1. Cr2GaC (R-3m, rhombohedral): DFT-r2SCAN calculated band gap 0.00 eV; vs expt.: Cr2GaC (Cr2AlC type, P63/mmc): band gap 0 eV (a metal, no gap)
2. V6TeSe (Pm-3, cubic): SCAN (remark: doubtful: it includes the strain energy of another functional's geometry) energy of mixing from V3Te and V3Se in the Pm-3n structure 23.80 meV/atom
3. TiV3 (Cmcm, orthorhombic), (0 0 1) facet, 4.2 Å film: DFT-HSE06 density of states within about 0.2 eV of the Fermi level 0.562 states/eV per atom
4. Ba2SrNBi (P2/m), Sn substituting for Bi, 1 in 6: DFT-PBEsol (remark: doubtful) substitution energy 1.05 eV
5. CdI2-type SiS2 (P-3m1): r2SCAN+D3(BJ) lattice constant a 3.275 Å, lattice constant c 5.848 Å, density 2.819 g/cm³, mean distance to the nearest neighbour 2.301 Å, mean distance from Si to its 6 nearest neighbours 2.301 Å; vs expt.: SiS2 (orthorhombic, Ibam): density 2.02 g/cm³
6. Sr2ZnO2I2 (C2/m), S substituting for I, 1 in 12: N12 calculated widest gap near the Fermi level 2.789 eV, calculated gap between filled and empty levels 0.175 eV
7. FeGa2Al6 (P-62m, hexagonal), (10-10) facet, 6.1 Å film: DFT-r2SCAN surface energy 0.87 J/m²
8. Zr2TaNbTe8 (P-3m1, trigonal), Se_Te (site 1 of 4), 1 in 24: vdW-DF-C09 density of states within about 0.4 eV of the Fermi level 0.523 states/eV per atom